1. Ir-Ru compound IrRu3 (space group C2/m): DFT-PBEsol DOS within ~0.2 eV of E_F 0.952 states/eV per atom, Fermi velocity averaged over the Fermi surface 6.344 10⁵ m/s